compound; space group; theory; remark; θD from elastic constants [K]
La2Rh; #166; DFT (PBEsol); doubtful: it relaxed to a cell whose proportions differ from the given one's by over 8%; 145.2
Ti2WCu4Al; P21/m; DFT (PBEsol); -; 347.4
Hf2MoRu; P4/mmm; DFT (PBEsol); -; 321.9
Y4InSe2S; I4/mmm; HSEsol; -; 330.4
ordered In0.2Ga0.2Al0.6P; #44; MACE-MPA-0+D3(BJ) (machine-learned potential); -; 420.4
Sr2ZnAsSb; Cmc21; DFT (PBEsol); -; 245.8
ordered Mg0.5Zn0.5Hf0.5Zr0.5; #99; DFT (PBEsol); -; 293.3
ZrV2Mn; Immm; r2SCAN meta-GGA; -; 322.9
Zn5HgS6; P1; PET-MAD-S 1.6+D3(BJ) (machine-learned potential); -; 331.0
Co2WSi2; #69; DFT (PBEsol); -; 438.2
MgCd3Zn2Te6; #8; PET-OMat-S (machine-learned potential); -; 177.5
Zr3FeCo2Ga3; #189; MACE-MPA-0 (machine-learned potential); -; 348.8
In4PAsBiSb; #6; r2SCAN meta-GGA; -; 209.3
ordered Co4Zn0.5Cd0.5Si3; #146; PET-OMat-S (machine-learned potential); -; 484.1
CsKSr2STe2; #8; PET-MAD-S 1.6 (machine-learned potential); -; 132.2
H2HgNBr; Pmma; MACE-MPA-0+D3(BJ) (machine-learned potential); -; 158.2
Au4Ag2CdSn2; #8; PET-OMat-S (machine-learned potential); -; 121.7
PbCdSn2SeS3; #8; DFT (PBEsol); -; 229.3
PdSnSe2; #166; DFT (PBEsol); -; 242.7
Zr3Ir2NiZnAl2; #38; DFT (PBEsol); -; 346.0
ordered Sn0.25Ge0.25Si0.5C; #82; GFN1-xTB (tight binding); -; 673.8
ZrNi2Cu; #139; DFT (PBEsol); -; 397.6
In4AlP2Sb3; Cm; DFT (PBEsol); -; 240.4
Pt5Al; Cmmm; DFT (PBEsol); -; 286.2